Calculated properties

Crystal  Space group  Theory  Computed energy gap [eV]  experiment
tetragonal Al4BiSb3  I-42m  hybrid DFT (HSE06)  1.54  -
YCu3O4  Pm-3n  DFT (r2SCAN)  0.00  -
triclinic AgMgGe22O46  P-1  hybrid DFT (HSE06)  2.22  -
zinc blende cadmium selenide  F-43m  DD-RSH-CAM with spin-orbit coupling  1.85  band gap 1.7 eV (zincblende, 300 K)
Cs2GeSb2  C2/c  hybrid DFT (HSE06)  1.07  -
BaTe2  I4/mcm  hybrid DFT (HSE06)  1.11  -
chalcopyrite-type CuPN2  -  hybrid DFT (HSE06)  3.33  -
tetragonal TaWSn  P4/nmm  DFT (r2SCAN)  0.00  -
rhombohedral Sr7Nb6O21  R-3  DFT (r2SCAN)  0.00  -
Ba5V3O12F apatite  -  DFT (r2SCAN)  4.45  -
CuAl2PN4  I-4  DD-r2SCANH with spin-orbit coupling  4.09  -
tetragonal Ba4La2Cu5TaO14  P4/mbm  DFT (r2SCAN)  0.00  -